{"formula": "Ba2PbBr3I3", "sg": "P-6", "xc": "PET-OMAD-S (machine-learned potential)", "energy relative to the ordered P-62m structure [meV per atom]": -3.482}